monoclinic SnIrS4 [C2/m] / r²SCAN+rVV10 / mean atomic volume 20.4 Å³ per atom
monoclinic Nb2IrTe6 [C2/m] / r²SCAN+rVV10 / mean atomic volume 26.6 Å³ per atom